{"formula": "bixbyite indium oxide", "case": "gallium-magnesium pair (Ga_In–Mg_In), charge 0, spin 1/2, on the In site with 6 O at a mean 2.18 Å and the In site with 6 O at a mean 2.19 Å, about C1 symmetry, nucleus: In with 6 O at 2.13 to 2.29 Å, 4.7 Å from the atom with the most spin", "xc": "r²SCAN on HSE06 geometries", "remark": "a lower, rearranged state exists", "NQCC of ¹¹⁵In [MHz]": -83.3, "net unpaired spin inside the atomic Voronoi polyhedron [electrons]": 0.001}